r²SCAN predicts that the (011) surface of MoO3 [Cmcm] has an IP of 8.13 eV. As measured, MoO3 (Pnma) has an ionisation energy of 9.5 eV.

HSE gives Sr8Ca8Y7Ru8O45(BO3) [P1] an average volume per atom of 13.1 Å³/atom.

HSE gives Mn2Cr(BO3)3 [C2/c] an average volume per atom of 8.9 Å³/atom.

r2SCAN+rVV10 predicts that Ca4InBi [Pmc21] has a G-modulus of 17 GPa and a modulus of elasticity in tension of 42 GPa.

r2SCAN+rVV10 gives Cu4Mg3TeO8 [R-3m] a compression modulus of 129 GPa.

r²SCAN predicts that Y4Hf5N10 [C2/m] has a G-modulus of 126 GPa and a modulus of elasticity in tension of 311 GPa.

r²SCAN gives interstitial H in Sc2HfN3 [Immm] a binding energy (BE) of one additional H atom of -1.60 eV, a partial atomic volume of a single added H atom of 3.4 Å^3 and a total magnetic moment of the cell with one extra H atom relative to the pristine cell of 0.00 Bohr magnetons.

r²SCAN predicts that Sr2(O2)(OH)2 [C2/m] has a G-modulus of 12 GPa and a modulus of elasticity in tension of 32 GPa.

r²SCAN gives NbRhPd2 [I4/mmm] a compression modulus of 232 GPa.

HSE gives CdIr2S4 [Fd-3m] a calculated direct gap E_g^dir of 2.21 eV and a bandgap calculated with spin–orbit coupling (SOC) of 2.14 eV.

HSE06 (on a learned potential's structures, which DFT didn't relax again where its forces were small, with any size correction from that potential's own relaxations, and in HSE06's lattice) predicts that AlCrO3 [R3c] (ion: O, by: vacancy, directions: 1) (remark: here with no correction for the supercell's size) has an O vacancy migration barrier along the lowest-energy path (HSE06) of 1.27 eV.

GGA-PBEsol predicts that MgGaAsSe [Pmn21] has a net magnetic moment μ of 0.00 μ_B/atom.

r²SCAN gives Ta4W2C5 [C2/m] an E_f of -0.39 eV/atom.

r²SCAN predicts that H at an interstitial site (H_i) in Nb6Ni8Sn9 [F-43m] has a binding energy (BE) of one additional H atom of -0.64 eV, a partial atomic volume of a single added H atom of 2.9 Å^3 and a total magnetic moment of the cell with one extra H atom relative to the pristine cell of 0.00 Bohr magnetons.

r²SCAN predicts that SrCaO2 [R-3m] has a STH binding energy of 0.31 eV and a separation between the STH level and the top of the valence band of 1.09 eV.

r²SCAN gives VCoP [Pnma] a minimum site-exchange energy of two unlike atoms of 2.25 eV.